## orthorhombic (Pca2_1) HfO2(001) ferroelectric capacitor with Ti-terminated TiN(111) electrodes at zero bias, 8 cation planes thick, rock-salt TiN strained to fit the film, abrupt single-domain model, polarization counted from cubic fluorite, with 1/2 O added and 1/2 H added for each outermost cation at its top interface, at the bottom electrode
r²SCAN+rVV10 results
remark: this method missed its lab check; includes any change in the interface's bonding
ΔφBn on switching P from pointing toward the electrode to pointing away from it: -0.15 eV
effective screening length of the electrodes: -0.012 Å

## orthorhombic (Pca2_1) Hf0.5Zr0.5O2(001) ferroelectric capacitor with Ti-terminated TiN(111) electrodes at zero bias, 8 cation planes thick, ordered alloy, rock-salt TiN strained to fit the film, abrupt single-domain model, polarization counted from cubic fluorite, with 1/2 O removed and 1/2 N added for each outermost cation at its top interface, at the top electrode
TASK on r²SCAN+rVV10 geometries results
remark: the same calculation in r2SCAN+rVV10 missed its lab check; includes any change in the interface's bonding
ΔφBn on switching P from pointing toward the electrode to pointing away from it: 0.60 eV

## orthorhombic (Pca2_1) Hf0.5Zr0.5O2(001) ferroelectric capacitor with O-terminated IrO2(100) electrodes at zero bias, 8 cation planes thick, ordered alloy, rutile IrO2 strained to fit the film, abrupt single-domain model, polarization counted from cubic fluorite, with 1/2 O added and 1/2 H added for each outermost cation at its top interface, at the top electrode
PBEsol on r²SCAN+rVV10 geometries results
remark: the same calculation in r2SCAN+rVV10 missed its lab check; sensitive to spin; includes any change in the interface's bonding
ΔφBn on switching P from pointing toward the electrode to pointing away from it: 0.06 eV

## Mo/o-Hf0.5Zr0.5O2/Mo stack in short circuit ((001)-oriented Pca2_1 film, (110)-oriented metal), 10-cation-layer monodomain ordered-alloy film, abrupt interfaces, body-centered cubic molybdenum strained to match, cubic fluorite as the polarization reference
r²SCAN+rVV10 results
remark: this method missed its lab check; includes any change in the interface's bonding
ΔφBn on switching P from pointing toward the electrode to pointing away from it: 0.12 eV
effective screening length of the electrodes: 0.010 Å